Computed values

a-Si:H (43 at.% H, 1.706 g/cc) by r²SCAN+rVV10 (remark: a learned potential made the glass) -> average BEC of H -0.52 e, average BEC of Si 0.39 e
a-(Ge<sub>0.7</sub>Zr<sub>0.3</sub>)O<sub>2</sub> by r²SCAN+rVV10 (remark: a learned potential made the glass; this method failed its lab check; its conductivities tend to be low) -> diffuson thermal conductivity (Allen-Feldman) at room temperature 0.694 W/m·K, thermal diffusivity D at room temperature 0.324 mm²/s